DFT results

Q: What does OFR2 give for a neutral Ag vacancy in Mg6Ag2Ga (P-3m1) (36-atom cell, from the pure elements) (remark: doubtful: it includes the strain energy of another functional's geometry)?
A: The formation energy is 0.86 eV.